At the PET-OMat-S (machine-learned potential) level, Au6 Cu1 Pd1 (space group I4/mmm) shows a V/N of 16.9 A^3/atom.

According to PBEsol+DMFT, MoSi2-type Cr$_2$Al has a largest long-lived d-shell local moment in the paramagnetic state of 0.275 μ_B, a largest instantaneous d-electron local moment of 1.950 μ_B and a quasiparticle mass enhancement of 1.330.

At the MACE-MPA-0 (machine-learned potential) level, Sc1 Zn5 (space group P6/mmm) shows a modulus of rigidity (Hill average) of 52.60 GPa, a Young's modulus (Voigt–Reuss–Hill average) of 129.4 GPa, an elastic stiffness coefficient c$_{11}$ of 134.7 GPa, an elastic stiffness coefficient c$_{12}$ of 41.78 GPa, an elastic stiffness coefficient c$_{13}$ of 48.08 GPa and an elastic stiffness coefficient c$_{33}$ of 180.1 GPa.

According to PBEsol, Fe3 Mn1 (space group P2/m) has a V/N of 10.9 A^3/atom.